Computed values

DFT (r2SCAN) run on Pu₂C₃ in No. 220 finished: formation energy = -0.28 eV/atom [measured: formation enthalpy -149.4 kJ/mol (298 K)]
r2SCAN+rVV10 run on CsTl₃Br₈ in No. 164 finished: formation energy = -0.83 eV/atom
r2SCAN+rVV10 run on NbOBr2Cl in C2 finished: formation energy = -1.70 eV/atom
r2SCAN+rVV10 run on Cs₂K₃NaBr₆ in No. 12 finished: formation energy = -1.92 eV/atom
r2SCAN+U run on MgFeGa₄O₈ in No. 8 finished: formation energy = -2.19 eV/atom
DFT (r2SCAN) run on RbNaOsF6 in P312 finished: formation energy = -2.46 eV/atom
DFT (r2SCAN) run on KS₂AtO₈ in No. 12 finished: formation energy = -1.35 eV/atom
r2SCAN+rVV10 run on Cu₃InTe₄ in No. 115 finished: formation energy = -0.17 eV/atom
DFT (r2SCAN) run on Na₃CeNp₂S₆ in No. 12 finished: formation energy = -1.99 eV/atom
DFT (r2SCAN) run on La₂Pd₃AlSn₄ in No. 115 finished: formation energy = -0.79 eV/atom
DFT (r2SCAN) run on ZrMnAl₅ in No. 123 finished: formation energy = -0.35 eV/atom
r2SCAN+rVV10 run on RbHoTe₂ in No. 166 finished: formation energy = -1.64 eV/atom
DFT (r2SCAN) run on CaAg2Au4Sn in R-3m finished: formation energy = -0.27 eV/atom
DFT (r2SCAN) run on Fe₄Co₃ in No. 12 finished: formation energy = -0.17 eV/atom
DFT (r2SCAN) run on KCrP₂S₇ in No. 5 finished: formation energy = -0.72 eV/atom
DFT (r2SCAN) run on LuWO₄Cl in No. 12 finished: formation energy = -2.79 eV/atom
r2SCAN+rVV10 run on Rb₂Te₂ in No. 55 finished: formation energy = -1.03 eV/atom
DFT (r2SCAN) run on Ba₃Ga₃N₅ in No. 15 finished: formation energy = -0.70 eV/atom
r2SCAN+rVV10 run on AgIrBr₆ in No. 12 finished: formation energy = -0.24 eV/atom
DFT (r2SCAN) run on Y₅Cr₂C₇ in No. 65 finished: formation energy = -0.36 eV/atom
DFT (r2SCAN) run on Mg8Pd2Bi in C2/m finished: formation energy = -0.34 eV/atom
r2SCAN+rVV10 run on Ce2SI2 in R-3m finished: formation energy = -1.90 eV/atom
DFT (r2SCAN) run on Ta₆MoOs in No. 139 finished: formation energy = -0.26 eV/atom
DFT (r2SCAN) run on Hf₂TiPd₂Al₅ in No. 127 finished: formation energy = -0.60 eV/atom
DFT (r2SCAN) run on VFePt₂ in No. 123 finished: formation energy = -0.49 eV/atom
DFT (r2SCAN) run on SrCuIn₃ in No. 107 finished: formation energy = -0.39 eV/atom
r2SCAN+rVV10 run on C₂₆H₂₀N₄O₁₈Tb₂ in No. 2 finished: formation energy = -0.67 eV/atom
r2SCAN+U run on Tl₂HgNpBr₆ in No. 146 finished: formation energy = -1.19 eV/atom
DFT (r2SCAN) run on MoMnNi₁₄ in No. 123 finished: formation energy = -0.02 eV/atom
DFT (r2SCAN) run on TiNb₄Mn₅ in No. 123 finished: formation energy = -0.01 eV/atom
DFT (r2SCAN) run on BaMg4Cu in Pmma finished: formation energy = -0.06 eV/atom
DFT (r2SCAN) run on Y₄AuN₃ in No. 194 finished: formation energy = -1.60 eV/atom